DFT results

rev-vdW-DF2 run on the reaction Si(CH3)2(OC(CH3)(CHC(CH3)(O)))* → acac* + Si(CH3)2* on Mo(110), acac: acetylacetonate (remark: not checked against measurements) finished: reaction energy with each species adsorbed separately = -0.25 eV
optB88-vdW//r²SCAN+rVV10 run on bare Ru(0001), reaction RuCp2 → C10H9Ru* + H* (by C-H scission; RuCp2 = bis(cyclopentadienyl)ruthenium) at a full inhibitor layer of trimethoxy(propyl)silane (bound by Si(nPr)(OMe)3 → SiC6H15O3* + ½ H2; 1.9 per nm²), less one molecule per cell,, 1.57 nm² cell (remark: not checked against measurements) finished: ΔE, separated reactants → adsorbed products = -1.56 eV